HfZrAgAu (P4mm)
functional: r2SCAN
electrons outside the atoms per formula unit: 0.13